Computed values

Zn₂F₃I [Cm] by PET-MAD-S 1.6+D3(BJ) (machine-learned potential) → mean atomic volume 21.7 Å3/atom
Rh₂IrV₃ [C2/m] by PBEsol → lowest Γ-point phonon frequency excluding acoustic modes (imaginary reported as negative) 86.85 cm^-1